DFT results

We ran PBE0-D3(BJ)/SMD//B3LYP-D4 with no outer waters on the aqueous conversion of [Cu(H3SiO4)2(H2O)4] (octahedral, doublet, ligand bound by 2 O, protonated at O ×6) to [Cu(H3SiO4)2(H2O)2] (square planar, doublet, ligand bound by 2 O, protonated at O ×6) (balanced by liquid water; ligand, in any protonation state: silicate) (remark: not checked against measurements) and found that its standard Gibbs energy change at 25 °C is -19.0 kJ/mol.
We ran ωB97M-V/SMD//B3LYP-D4 with 12 explicit outer waters and a learned potential's vibrations on the aqueous conversion of [Zr(O2)(H2O)6]²⁺ (dodecahedral, singlet, ligand bound by 2 O) to [Zr(HO2)(OH)(H2O)5]²⁺ (dodecahedral, singlet, ligand bound by 1 O and 1 OH, protonated at coordinated O) (balanced by liquid water; ligand, in any protonation state: peroxide) (remark: not checked against measurements; unsure by about 10 kJ/mol) and found that its standard Gibbs energy change at 25 °C is 30.0 kJ/mol.
When the aqueous conversion of [Te(OH)3(H2O)2]⁺ (distorted square pyramidal, singlet) to [Te(OH)3(H2O)]⁺ (seesaw, singlet) (stoichiometry completed with H₂O(l)) is calculated with ωB97M-V/SMD//B3LYP-D4 with no outer waters (remark: not checked against measurements), the standard Gibbs energy change at 25 °C is -1.9 kJ/mol.
When the aqueous conversion of [Sn(C2H3O2)(OH)3(H2O)2] (distorted octahedral, singlet, ligand bound by 1 carboxyl O) to [Sn(C2H3O2)(OH)3(H2O)] (octahedral, singlet, ligand bound by 2 carboxyl O) (balanced by liquid water; ligand, in any protonation state: acetate) is calculated with LC-ωPBE-D3(BJ)/SMD//B3LYP-D4 with no outer waters (remark: not checked against measurements), the standard Gibbs energy change at 25 °C is -12.9 kJ/mol.
When the aqueous conversion of [Ni(C3H5NO2S)(H2O)3] (octahedral, triplet, ligand bound by 1 amine N, 1 carboxyl O and 1 thiol S) to [Ni(C3H5NO2S)(H2O)2] (square pyramidal, triplet, ligand bound by 1 amine N, 1 carboxyl O and 1 thiol S) (balanced by liquid water; ligand, in any protonation state: L-cysteinate) is calculated with r2SCAN-D4/SMD//B3LYP-D4 with no outer waters (remark: not checked against measurements), the standard Gibbs energy change at 25 °C is 19.2 kJ/mol.
When the aqueous conversion of [WO2(C6H4O2)(OH)(H2O)]⁻ (distorted octahedral, singlet, ligand bound by 2 phenolic O) to [WO2(C6H4O2)(OH)]⁻ (trigonal bipyramidal, singlet, ligand bound by 2 phenolic O) (balanced by liquid water; ligand, in any protonation state: catecholate) is calculated with r2SCAN-D4/SMD//B3LYP-D4 with no outer waters (remark: not checked against measurements), the standard Gibbs energy change at 25 °C is -1.4 kJ/mol.
When the aqueous conversion of [Fe(C6H5N3)(H2O)5]²⁺ (octahedral, quintet, ligand bound by 1 ring N, protonated at ring N) to [Fe(C6H5N3)(H2O)4]²⁺ (trigonal bipyramidal, quintet, ligand bound by 1 ring N, protonated at ring N) (balanced by liquid water; ligand, in any protonation state: benzotriazole) is calculated with LC-ωPBE-D3(BJ)/SMD//B3LYP-D4 with no outer waters (remark: not checked against measurements), the standard Gibbs energy change at 25 °C is 11.0 kJ/mol.
When the aqueous conversion of [NbOF2(OH)2(H2O)]⁻ (distorted octahedral, singlet) to [NbOF2(OH)2]⁻ (square pyramidal, singlet) (stoichiometry completed with H₂O(l)) is calculated with ωB97M-V/SMD//B3LYP-D4 with no outer waters (remark: not checked against measurements), the standard Gibbs energy change at 25 °C is 2.6 kJ/mol.